{"compound": "cubic CrMnAs", "space_group": "#216", "method": "r²SCAN", "electrons per atom (filled shells, Cr 3d)": 4.9, "band centre from the Fermi level (filled shells, Cr 3d) [eV]": -2.14, "electrons per atom (filled shells, Mn 3d)": 5.7, "band centre from the Fermi level (filled shells, Mn 3d) [eV]": -3.02, "electrons per atom (filled shells, As 4s)": 1.7, "band centre from the Fermi level (filled shells, As 4s) [eV]": -11.74}